## KBiHf2O6 (space group #25), uniaxial strain ε = +3% along [010]
PBE results
energy relative to the unstrained cell: 7.019 meV/atom
uniaxial stress, positive in tension: 5.157 GPa

## ordered Cd0.5Mg0.5S (space group #160), (0001) plane strained biaxially by +1%
SevenNet-0 (machine-learned potential) results
energy relative to the unstrained cell: 1.453 meV/atom
mean in-plane stress, positive in tension: 0.938 GPa

## Si3C5, isolated sheet, +1.6% in-plane biaxial strain
r2SCAN results
energy relative to the unstrained cell: 8.118 meV/atom
mean in-plane stress, positive in tension: 4.473 N/m

## ordered MoS1.5Se0.5 (space group #156), uniaxial strain ε = +3.6% along [1-100]
PET-MAD-S 1.6+D3(BJ) (machine-learned potential) results
energy relative to the unstrained cell: 13.92 meV/atom
uniaxial stress, positive in tension: 6.584 GPa

## sanmartinite (ZnWO4), uniaxial strain ε = +1% along [010]
PBE results
energy relative to the unstrained cell: 0.358 meV/atom
uniaxial stress, positive in tension: 1.091 GPa

## W2MoN3 (space group R3), +1.6% biaxial strain in the (0001) plane
PET-MAD-S 1.6 (machine-learned potential) results
energy relative to the unstrained cell: 4.903 meV/atom
mean in-plane stress, positive in tension: 4.623 GPa

## WSiC2 (space group P63mc), -1% biaxial strain in the (0001) plane
MACE-MPA-0 (machine-learned potential) results
energy relative to the unstrained cell: 2.431 meV/atom
mean in-plane stress, positive in tension: -3.509 GPa

## Ta2CoNiSi2 (space group #160), +2.25% shear, axes [11-20] and [1-100]
PET-OMat-S (machine-learned potential) results
energy relative to the unstrained cell: 2.270 meV/atom
shear stress: 2.121 GPa

## TiSn2S4Se2 (space group #164), biaxially strained by +1.6% in the (0001) plane, cell otherwise fixed
PET-MAD-S 1.6+D3(BJ) (machine-learned potential) results
energy relative to the unstrained cell: 5.662 meV/atom
mean in-plane stress, positive in tension: 2.404 GPa

## LiOH (space group #129), uniaxial strain ε = -0.75% along [100]
MACE-MPA-0+D3(BJ) (machine-learned potential) results
energy relative to the unstrained cell: 0.071 meV/atom
uniaxial stress, positive in tension: -0.341 GPa

## CdZnS2 (space group P3m1), +2% uniaxial strain along [0001], other dimensions held
SevenNet-l3i5+D3(BJ) (machine-learned potential) results
energy relative to the unstrained cell: 3.283 meV/atom
uniaxial stress, positive in tension: 2.344 GPa

## CuZr (space group #8), (010) plane strained biaxially by +2%
PET-OMAD-S (machine-learned potential) results
energy relative to the unstrained cell: 5.349 meV/atom
mean in-plane stress, positive in tension: 2.489 GPa

## A15 V3Si (space group Pm-3n), +1% biaxial strain in the (001) plane
MACE-MPA-0 (machine-learned potential) results
energy relative to the unstrained cell: 2.081 meV/atom
mean in-plane stress, positive in tension: 2.554 GPa

## PbSeO3 (space group #11), (001) plane strained biaxially by +1.6%
r2SCAN+rVV10 results
energy relative to the unstrained cell: 2.740 meV/atom
mean in-plane stress, positive in tension: 1.668 GPa

## ordered W0.5Mo0.5Se2 (space group #187), (0001) plane strained biaxially by +2.4%
PBE+D3(BJ) results
energy relative to the unstrained cell: 15.07 meV/atom
mean in-plane stress, positive in tension: 4.987 GPa

## Mg3ZnO4 (space group P-43m), -1.5% biaxial strain in the (001) plane
rigid-ion Morse (force field) results
energy relative to the unstrained cell: 1.190 meV/atom
mean in-plane stress, positive in tension: -1.103 GPa